| Crystal | Symmetry | System | Method | Remark | Result |
|---|---|---|---|---|---|
| Ba3Pt7Sn2 | C2/m | neutral Ba-on-Pt antisite (6-fold site), 36-atom cell, from the pure elements | r²SCAN+SOC | doubtful: it includes the strain energy of another functional's geometry | formation energy 2.2 eV |
| Ru4FeAl5 | P4/mmm | - | PBEsol | - | density of states within about 0.2 eV of the Fermi level 0.838 states/eV per atom; spin polarisation near the Fermi level -16.49 %; shear modulus (Hill average) 111.0 GPa; Young's modulus (Hill average) 282.4 GPa; elastic constant C11 312.3 GPa; elastic constant C12 144.9 GPa |
| V3Rh5 | Amm2 | - | HSE06 | - | formation energy -0.5 eV/atom |
| NbCrTe5 | P21/m | (010) surface, 9.3 Å film | HISS | doubtful | electron affinity 5.0 eV |